We ran r²SCAN+SOC on a neutral germanium-on-silicon antisite (GeSi) (next to 3 Ge, 3 Mo, 2 Si and 2 W) in ordered W₀.₅Mo₀.₅GeSi (Amm2, orthorhombic) (pure-element reservoirs, 36-atom supercell) (remark: doubtful: it includes the strain energy of another functional's geometry) and found that its formation energy is 0.57 eV.
We ran PBEsol on a germanium dopant on an antimony site (GeSb) (site 2 of 2) in ordered AlP₀.₅Sb₀.₅ (R3m, rhombohedral) (1 in every 8 substituted) (remark: doubtful: the moment doesn't fit the electron count, so bands are partly filled on this k-mesh) and found that its calculated gap between filled and empty levels is 0.000 eV.